Calculated properties

According to GGA-PBEsol, orthorhombic ScZr₂Fe(100) (Pnma, No. 62) (film thickness 9.4 Å) has a specific surface energy of 1.86 J m-2.

According to GGA-PBEsol, tetragonal RuRh₂Pt(100) (I4̄m2, No. 119) (film thickness 7.6 Å) has a specific surface energy of 2.90 J m-2.

At the GGA-PBEsol level, the (100) surface of TiPt2Cu (I4/mmm) (7.8 Å film) shows a specific surface energy of 2.63 J m-2.

At the r²SCAN level, tetragonal La₂Pt₂In(100) (P4/mbm, No. 127) (film thickness 11.8 Å) shows a specific surface energy of 1.25 J m-2.

According to MACE-MPA-0 (machine-learned potential), the (110) surface of BaCa3Se4 (P4/mmm) (9.2 Å film) has a specific surface energy of 0.27 J m-2.

According to HSE, tetragonal BaAg₂BSe₄(100) (I4̄2m, No. 121) (film thickness 13.6 Å) (remark: doubtful: it includes the strain energy of another functional's geometry) has a specific surface energy of 0.35 J m-2.

At the r²SCAN level, the (100) surface of NaLiSeO4 (I-4) (10.5 Å film) shows a specific surface energy of 0.36 J m-2.

At the DFT-LDA level, WC-type hafnium monosulfide(112̄0) (P6̄m2, No. 187) (film thickness 11.7 Å) (remark: doubtful: it includes the strain energy of another functional's geometry) shows a specific surface energy of 2.20 J m-2.

At the mBEEF level, rhombohedral La₄AgZn₂Al(101̄0) (R3̄m, No. 166) (film thickness 4.6 Å) (remark: doubtful: it includes the strain energy of another functional's geometry) shows a specific surface energy of 0.84 J m-2.

According to GGA-PBEsol, orthorhombic Rb₂PdO₂(010) (Cmc2₁, No. 36) (film thickness 5.6 Å) has a specific surface energy of 0.34 J m-2.

At the PET-OMat-S (machine-learned potential) level, orthorhombic BaSrCdPBi(010) (Cmc2₁, No. 36) (film thickness 17.0 Å) shows a specific surface energy of 0.65 J m-2.

According to r²SCAN, the (110) surface of Hf4ZrCo5 (P4/mmm) (8.8 Å film) (remark: doubtful) has a specific surface energy of 2.16 J m-2.

According to PET-OMat-S (machine-learned potential), trigonal Co₅Pd(112̄0) (P3̄m1, No. 164) (film thickness 7.6 Å) has a specific surface energy of 2.05 J m-2.

According to GGA-PBEsol, monoclinic ScZr₅N₆(010) (C2/m, No. 12) (film thickness 9.6 Å) has a specific surface energy of 3.03 J m-2.

At the r²SCAN level, the (10-10) surface of rhombohedral BaBiO3 (R-3) (7.1 Å film) shows a specific surface energy of 0.72 J m-2.

At the r2SCAN+SOC level, trigonal In₂AlPAs₂(101̄0) (P3̄m1, No. 164) (film thickness 13.4 Å) (remark: doubtful: it includes the strain energy of another functional's geometry) shows a specific surface energy of 0.52 J m-2.